First-principles data

Calculations on cubic F₈MgNa₆ [Fm3̄m] (element: Na, temperature: 800, vacancies: 0) with PET-MAD, by classical dynamics (remark: an upper limit) yield a log10 of Na's tracer diffusion coefficient (or its upper limit) at 800 K in the perfect crystal, in dynamics under a universal potential of -8.17 cm²/s and a log10 of Na's ionic conductivity (or its upper limit) at 800 K in the perfect crystal, in dynamics under a universal potential of -3.22 S/cm.